Computed values

* amorphous In-Ga-Zn oxide (In:Ga:Zn = 4:2:3), O atom (bonded to 3 In and 1 Zn; 3.21 Å from the defect) at interstitial H (charge +1; as a hydroxyl; nearest metals In at 2.7 Å, Ga at 2.7 Å, In at 2.8 Å, In at 2.8 Å and Ga at 3.2 Å): HSE06 on r²SCAN geometries (remark: such values missed their lab check; a learned potential made the glass) quadrupole coupling C_Q of ¹⁷O 2.68 MHz
* amorphous Al2O3 surface bearing 7.2 OH groups per nm², reaction O-H* + MoOCl4 → O-MoOCl3* + HCl, 1.11 nm² cell: r²SCAN+rVV10 (remark: not checked against measurements; one patch of a glass that a learned potential made; other bonds change too; the slab has a lower form) reaction energy (from the separated reactants to the adsorbed products) -1.69 eV, reaction energy (from the separated reactants to the separated products) -1.16 eV, desorption energy of the gaseous product 0.53 eV
* cubic copper (Fm-3m), randomly distributed substitutional Cl on Cu sites, 2.9 per 100 lattice sites: PBEsol typical distance from Cl to the nearest Cl 3.50 Å, typical distance from Cl to the nearest Cu 2.39 Å, typical distance from Cu to the nearest Cu 2.49 Å
* Sc-site Al at the commensurate Al3Sc(111)/TaN(0001) heterointerface, with TaN in the WC structure type and Ta-terminated, substituting for Sc 1.4 Å from the interface plane, one antisite atom per 0.87 nm², matched at 1:4 surface cells, rotated by 0°, TaN strained by -1.6% and -1.6%: r²SCAN (remark: not checked against measurements; an idealized interface, with no sites tried inside the TaN) segregation energy from a substitutional site in bulk Al3Sc (negative if bound) -0.94 eV